DFT results

We ran DD-PBE0 on HSE06 geometries on a nearest-neighbor F_O–H_i pair in alpha-quartz silicon dioxide in P3221 (charge -1, spin 1/2, about C1 symmetry, nucleus: O with 2 Si at 1.60 to 1.66 Å, 1.66 Å from the atom with the most spin) (remark: this charge is never the stable one) and found that its isotropic hyperfine parameter a for ¹⁷O is -55.9 MHz, its uniaxial hyperfine constant b of the oxygen-17 nucleus (A∥ = a + 2b) is -13.8 MHz, its electric quadrupole interaction constant eQV_zz/h of O-17 is -4.88 MHz and its N↑ − N↓ in the atom's Voronoi cell is 0.085 electrons.
When Co_Hf in baddeleyite-type hafnium dioxide (charge +2, spin 3/2, about C1 symmetry, nucleus: O with 3 Hf at 2.06 to 2.12 Å, 5.2 Å from the atom with the most spin) is calculated with HSE (remark: a lower, rearranged state exists; the ground state is unsure), the isotropic hyperfine parameter a for ¹⁷O is -4.48 MHz, the uniaxial hyperfine constant b of the oxygen-17 nucleus (A∥ = a + 2b) is -5.06 MHz, the electric quadrupole interaction constant eQV_zz/h of O-17 is -0.71 MHz, the quadrupolar asymmetry parameter η_Q is 0.83, the N↑ − N↓ in the atom's Voronoi cell is 0.088 electrons and the s-projected spin magnetization within the atom's PAW sphere is 0.002 electrons.